Simulation summary

[ωB97X-D3(BJ)] gaseous CoH2Cl⁻, quartet, anion of: chlorodihydridocobalt: zero-point energy = 0.271 eV